Simulation summary

r2SCAN+U run on rhombohedral Li₂Ni₃AsO₈ (R-3), at 600 K finished: phonon frequency below which 50% of the heat is carried for a grain size of 100 nm = 107 1/cm, phonon frequency below which 90% of the heat is carried for a grain size of 100 nm = 264 1/cm
r2SCAN+U run on Mn3CrO6 (R-3), at 600 K finished: phonon frequency below which 50% of the heat is carried for a grain size of 100 nm = 85 1/cm, phonon frequency below which 90% of the heat is carried for a grain size of 100 nm = 265 1/cm
r²SCAN run on cubic Sc₃Al₅O₁₂ (Ia-3d), at 600 K finished: phonon frequency below which 50% of the heat is carried for a grain size of 100 nm = 76 1/cm, phonon frequency below which 90% of the heat is carried for a grain size of 100 nm = 394 1/cm
r²SCAN run on arsenopyrite-type RhSb₂, at 300 K finished: phonon frequency below which 50% of the heat is carried for a grain size of 100 nm = 78 1/cm, phonon frequency below which 90% of the heat is carried for a grain size of 100 nm = 156 1/cm
r²SCAN run on NbV2Al (Fm-3m), at 600 K finished: phonon frequency below which 50% of the heat is carried for a grain size of 100 nm = 165 1/cm, phonon frequency below which 90% of the heat is carried for a grain size of 100 nm = 241 1/cm
r²SCAN run on tetragonal Si₂BP (I-42d), at 600 K finished: phonon frequency below which 50% of the heat is carried for a grain size of 100 nm = 174 1/cm, phonon frequency below which 90% of the heat is carried for a grain size of 100 nm = 348 1/cm
r2SCAN+rVV10 run on triclinic Sc₂Te₅O₁₃ (P-1), at 600 K finished: phonon frequency below which 50% of the heat is carried for a grain size of 100 nm = 41 1/cm, phonon frequency below which 90% of the heat is carried for a grain size of 100 nm = 213 1/cm
r2SCAN+rVV10 run on β-HfNBr, at 600 K finished: phonon frequency below which 50% of the heat is carried for a grain size of 100 nm = 88 1/cm, phonon frequency below which 90% of the heat is carried for a grain size of 100 nm = 190 1/cm
r2SCAN+rVV10 run on hexagonal BaSb (P-6m2), at 300 K finished: phonon frequency below which 50% of the heat is carried for a grain size of 100 nm = 48 1/cm, phonon frequency below which 90% of the heat is carried for a grain size of 100 nm = 90 1/cm
r2SCAN+rVV10 run on monoclinic MgSnAsP (Cc), at 300 K finished: phonon frequency below which 50% of the heat is carried for a grain size of 100 nm = 56 1/cm, phonon frequency below which 90% of the heat is carried for a grain size of 100 nm = 148 1/cm
r2SCAN+rVV10 run on Ca2TeSe (R-3m), at 300 K finished: phonon frequency below which 50% of the heat is carried for a grain size of 100 nm = 73 1/cm, phonon frequency below which 90% of the heat is carried for a grain size of 100 nm = 158 1/cm
r2SCAN+rVV10 run on monoclinic CsPdTe (C2/m), at 300 K finished: phonon frequency below which 50% of the heat is carried for a grain size of 100 nm = 31 1/cm, phonon frequency below which 90% of the heat is carried for a grain size of 100 nm = 152 1/cm
r²SCAN run on CuMg14AlO16 (P4/mmm), at 300 K finished: phonon frequency below which 50% of the heat is carried for a grain size of 100 nm = 193 1/cm, phonon frequency below which 90% of the heat is carried for a grain size of 100 nm = 409 1/cm
r2SCAN+rVV10 run on tetragonal CdIn₂SnAs₄ (I-42m), at 300 K finished: phonon frequency below which 50% of the heat is carried for a grain size of 100 nm = 46 1/cm, phonon frequency below which 90% of the heat is carried for a grain size of 100 nm = 113 1/cm
r²SCAN run on monoclinic Zn₃Se₂S (Cc), at 600 K finished: phonon frequency below which 50% of the heat is carried for a grain size of 100 nm = 54 1/cm, phonon frequency below which 90% of the heat is carried for a grain size of 100 nm = 120 1/cm
r²SCAN run on cubic Mg₆MnSe₈ (Fm-3m), at 300 K finished: phonon frequency below which 50% of the heat is carried for a grain size of 100 nm = 71 1/cm, phonon frequency below which 90% of the heat is carried for a grain size of 100 nm = 157 1/cm
r2SCAN+U run on Ni3Mo2O8(TeO3) (C2/m), at 600 K finished: phonon frequency below which 50% of the heat is carried for a grain size of 100 nm = 62 1/cm, phonon frequency below which 90% of the heat is carried for a grain size of 100 nm = 167 1/cm
r2SCAN+U run on hexagonal Ba₂CrNbO₆ (P6₃/mmc), at 600 K finished: phonon frequency below which 50% of the heat is carried for a grain size of 100 nm = 68 1/cm, phonon frequency below which 90% of the heat is carried for a grain size of 100 nm = 306 1/cm
r²SCAN run on NiGa2S4 (C2), at 600 K finished: phonon frequency below which 50% of the heat is carried for a grain size of 100 nm = 63 1/cm, phonon frequency below which 90% of the heat is carried for a grain size of 100 nm = 129 1/cm
r2SCAN+rVV10 run on RbTbSe2 (R-3m), at 300 K finished: phonon frequency below which 50% of the heat is carried for a grain size of 100 nm = 58 1/cm, phonon frequency below which 90% of the heat is carried for a grain size of 100 nm = 130 1/cm
r²SCAN run on monoclinic Y₄Ga₂O₉ (P2₁/c), at 300 K finished: phonon frequency below which 50% of the heat is carried for a grain size of 100 nm = 56 1/cm, phonon frequency below which 90% of the heat is carried for a grain size of 100 nm = 164 1/cm
r²SCAN run on Cu2B2SeS3 (C2), at 300 K finished: phonon frequency below which 50% of the heat is carried for a grain size of 100 nm = 67 1/cm, phonon frequency below which 90% of the heat is carried for a grain size of 100 nm = 203 1/cm
r²SCAN run on Cd4OS3 (Pmn21), at 300 K finished: phonon frequency below which 50% of the heat is carried for a grain size of 100 nm = 50 1/cm, phonon frequency below which 90% of the heat is carried for a grain size of 100 nm = 111 1/cm
r2SCAN+rVV10 run on Ga2Te3 (Cc), at 600 K finished: phonon frequency below which 50% of the heat is carried for a grain size of 100 nm = 34 1/cm, phonon frequency below which 90% of the heat is carried for a grain size of 100 nm = 72 1/cm